Computed values

When ZrNb₂TiSi₄ (zirconium niobium titanium silicide) (space group Pmm2, No. 25) is calculated with DFT (PBE), the formation energy per atom is -0.45 eV per atom.

We ran SevenNet-l3i5 (machine-learned potential) on Mg₃ZnF₈ (magnesium zinc fluoride) (space group C2/m, No. 12) and found that its formation energy per atom is -3.27 eV per atom.

When Br₅IPbSnTl₂ (space group Pmmm, No. 47) is calculated with DFT (PBEsol), the formation energy per atom is -0.79 eV per atom.

We ran DFT (PBE) on HfZr2VS8 (space group P3m1) (remark: doubtful: it includes the strain energy of another functional's geometry) and found that its formation energy per atom is -1.34 eV per atom.

We ran DFT (LDA) on CuInO₄Si (space group I2₁2₁2₁, No. 24) (remark: doubtful: it relaxed to a cell whose proportions differ from the given one's by over 8%) and found that its formation energy per atom is -2.02 eV per atom.

When FeNiB (iron nickel boride) (space group Fmmm, No. 69) is calculated with MACE-MPA-0 (machine-learned potential), the formation energy per atom is -0.25 eV per atom.

We ran DFT (PBE) on Sr₂ZrVS₆ (strontium zirconium vanadium sulfide) (space group P3̄m1, No. 164) and found that its formation energy per atom is -1.48 eV per atom.

We ran DFT (PBEsol) on AlAs₂Ga₃P₂ (space group Fmm2, No. 42) and found that its formation energy per atom is -0.38 eV per atom.